{"formula": "manganese metal (Mn)", "sg": "Cmcm", "xc": "r²SCAN", "ρλ product along the least favorable axis [×10⁻¹⁶ Ω m²]": 15.2}
{"formula": "AgTi2Te4", "sg": "P2/m", "xc": "r²SCAN+rVV10", "ρλ product along the least favorable axis [×10⁻¹⁶ Ω m²]": 394}
{"formula": "LiTiTe2", "sg": "P-3m1", "xc": "r²SCAN", "ρλ product along the least favorable axis [×10⁻¹⁶ Ω m²]": 250, "spin polarization of the current [%]": 100}
{"formula": "Nb₄CuGaC₂", "sg": "P6̄m2", "xc": "r²SCAN", "ρλ product along the least favorable axis [×10⁻¹⁶ Ω m²]": 48.3}
{"formula": "Sr₂Ni₃CuAs₄", "sg": "P4̄m2", "xc": "r²SCAN", "ρλ product along the least favorable axis [×10⁻¹⁶ Ω m²]": 27.9}
{"formula": "Sc₃Hf₄N₈", "sg": "C2/m", "xc": "r²SCAN", "ρλ product along the least favorable axis [×10⁻¹⁶ Ω m²]": 30.1}
{"formula": "Sr₂SnGeSe₅", "sg": "Cmc2₁", "xc": "r²SCAN+rVV10", "ρλ product along the least favorable axis [×10⁻¹⁶ Ω m²]": 176}
{"formula": "FeRuIr₃", "sg": "C2/m", "xc": "r²SCAN", "ρλ product along the least favorable axis [×10⁻¹⁶ Ω m²]": 26.4}
{"formula": "RhIrGaAl", "sg": "P4mm", "xc": "r²SCAN", "ρλ product along the least favorable axis [×10⁻¹⁶ Ω m²]": 21.0}
{"formula": "CaNi₃P₂", "sg": "C2/m", "xc": "r²SCAN", "ρλ product along the least favorable axis [×10⁻¹⁶ Ω m²]": 22.6}
{"formula": "Nb₁₄WAl", "sg": "P4/mmm", "xc": "r²SCAN", "ρλ product along the least favorable axis [×10⁻¹⁶ Ω m²]": 7.75}
{"formula": "Hf₂ZrFe", "sg": "Cmcm", "xc": "r²SCAN", "ρλ product along the least favorable axis [×10⁻¹⁶ Ω m²]": 31.5}